In4SbTe3 (I4/mmm, no. 139); r2SCAN+rVV10; particle elongation (Gibbs–Wulff construction): 1.02; Wulff shape flatness: 1; ⟨γ⟩_Wulff: 0.421 J/m^2; 5 nm particle formation energy: -0.229 eV atom⁻¹